DFT results

DFT (PBEsol) gives Co2 Ge2 U1 [#139] (remark: doubtful) a density of states within about 0.2 eV of the Fermi level of 1.789 states/eV per atom and a largest spin moment on one atom of 1.520 μB.
AK13 gives ordered In0.5Al0.5Sb [#156] an electron effective mass of 0.10 electron masses.
DFT (r2SCAN) predicts that Cu2 Mg1 S1 Se3 Si1 [#8] (on the lattice of Cu2MnSiSSe3) has an onset of strong absorption (10 per μm) of 2.602 eV, a reflectance at 589 nm of 25.00 %, a refractive index at 589 nm of 2.995, an extinction coefficient at 589 nm of 0.118, a refractive index at 193 nm of 2.525 and an extinction coefficient at 193 nm of 1.724.
PBEsol+SOC gives Co2WAl2 [I4/mmm] a magnetic moment of 0.31 μB per atom.
In the lab, BaSi2 (phase not stated) at ambient pressure shows a band gap of 1.3 eV (indirect, approximate). DFT-LDA predicts that cubic barium disilicide (at 3 GPa) has a calculated band gap of 0.00 eV.
DFT (PBEsol) gives ScTi2BiO6 [I4mm] a density of states within about 0.2 eV of the Fermi level of 0.367 states/eV per atom, a spin polarisation near the Fermi level of -6.65 % and a largest spin moment on one atom of 0.674 μB.
DFT (r2SCAN) gives Ba1 Np1 O3 [#221] a formation energy of -3.35 eV per atom.
r2SCAN+D3(BJ) gives TiNb3S4Se4 [P3m1] (at 6 GPa) (remark: doubtful) a density of states within about 0.4 eV of the Fermi level of 0.370 states/eV per atom.